Calculated properties

Pb2SnSTeSe in No. 63; DFT (PBEsol); heat of formation -0.4 eV atom⁻¹
CoPd2Ni4 in No. 160; optPBE-vdW; DOS within ~0.2 eV of EF 1.450 states/eV per atom; DOS spin polarization near EF -73.66 %; largest single-site spin moment (m_max) 1.766 μB
CsBeF3 in P212121, (001) surface, 12.9 Å film; HSE06 hybrid DFT; conduction band minimum below the vacuum level 0.5 eV
Zn3Cd2S4Se in No. 1; HSE06 hybrid DFT; heat of formation -0.8 eV atom⁻¹
ZrPdTe4 in No. 164; r²SCAN+rVV10; DOS within ~0.4 eV of EF 0.380 states/eV per atom
TlAlI4 in No. 14; r2SCAN meta-GGA; theoretical largest gap near EF 3.904 eV; theoretical HOMO-LUMO gap 3.904 eV
LaYAgZn in No. 99, Sr_Y center, 1 in 8; HSE03; DOS within ~0.4 eV of EF 0.767 states/eV per atom
(110) Pd8Zn2Sb surface in No. 12, 7.7 Å film; DFT (PBEsol); surface formation energy 1.7 J/m²
TiW2NbSe8 in P-6m2, Sb substituting for W, 1 in 8; HSE06 hybrid DFT (remark: doubtful: it includes the strain energy of another functional's geometry); energy of substitution 4.2 eV
(010) MnB4 surface in No. 58, 8.0 Å film; DFT-LDA; net magnetic moment μ 0.0 Bohr magnetons per atom
MgZnPb4Sn2Se4S4 in No. 6; PET-OMat-S (machine-learned potential); volume 27 Å^3/atom
Zr4Rh4Sb3As in P-43m; PET-MAD-S 1.6 (machine-learned potential); heat of formation -1.1 eV atom⁻¹
(110) Ta5Mo4 surface in No. 139, 20.4 Å film; mBEEF (remark: doubtful: it includes the strain energy of another functional's geometry); surface formation energy 2.7 J/m²
ScAlN2 in P2/m, neutral H interstitial, 24-atom cell, from the pure elements; DFT (PBEsol); defect formation enthalpy ΔHf 1.8 eV
ordered La4As2.5P0.5 in No. 82; DFT (PBEsol); compression modulus 69 GPa
(11-20) TlO3Cl surface in No. 160, 6.0 Å film; r2SCAN meta-GGA; conduction band minimum below the vacuum level 2.1 eV
Ti5In in No. 189; r2SCAN meta-GGA; DOS within ~0.4 eV of EF 1.037 states/eV per atom
Hf3PtS8 in P2/m, sheet, 2 layers; r²SCAN+D3(BJ); ionisation energy 6.5 eV
Mo2Cr3Fe in R-3m, Pb substituting for Mo, 1 in 8; r2SCAN meta-GGA; DOS spin polarization near EF -9.53 %; net spin magnetic moment per cell 10.74 μB; largest single-site spin moment (m_max) 2.468 μB
ordered In0.5Ga0.5N in No. 7, C_N center (site 3 of 4), 1 in 16; DFT (PBEsol); energy of substitution 3.3 eV
(11-20) Mg4PtSi2 surface in No. 166, 11.0 Å film; HSE06 hybrid DFT; vacuum work function 4.0 eV
Ga4TeSeS2, sheet; vdW-DF-cx (remark: doubtful); ionisation energy 5.7 eV
AgIn4AlSe8 in No. 111, V_Se^× center (next to 1 Al and 2 In), 28-atom cell; HSE06 hybrid DFT; theoretical largest gap near EF 1.280 eV; theoretical HOMO-LUMO gap 1.280 eV
PbBiO2F in P21/m, (001) surface, 14.4 Å film; r2SCAN meta-GGA; surface formation energy 0.5 J/m²
TiTa2Si6 in No. 21; r2SCAN meta-GGA; ρ 7.473 g/cm³; average nearest-neighbor distance 2.560 Å; a-axis length 4.745 Å; cell parameter along the b axis 8.247 Å; c lattice constant 6.567 Å; average distance from Si to its 10 nearest neighbors 2.678 Å
TaSn3S8 in No. 12, atomically thin sheet, 1 layer; optPBE-vdW; vacuum work function 5.8 eV
PtAu2Zn in P4/mmm, In substituting for Au, 1 in 16; r2SCAN meta-GGA; DOS within ~0.4 eV of EF 0.204 states/eV per atom
KScIn2Br6 in No. 146, Pb_In center (site 2 of 2), 1 in 6; DFT-LDA (remark: doubtful: it includes the strain energy of another functional's geometry); energy of substitution 1.1 eV
CdSiPAs in No. 9; DFT (PBEsol); heat of formation -0.2 eV atom⁻¹
Ba2AgZn7 in No. 115, Au_Zn center (site 3 of 5), 1 in 28; r2SCAN meta-GGA; DOS within ~0.4 eV of EF 0.572 states/eV per atom
Ba3Ti2PbO9 in No. 164, Ba_i^× center, 30-atom cell; HSE06 hybrid DFT; theoretical largest gap near EF 2.744 eV; theoretical HOMO-LUMO gap 2.744 eV
ScPtAg in P21/m; r2SCAN meta-GGA; volume 18 Å^3/atom